Within r2SCAN, NbW2Ge3Si3 in I4mm, tetragonal is found to have a volume of 14.6 Å³/atom.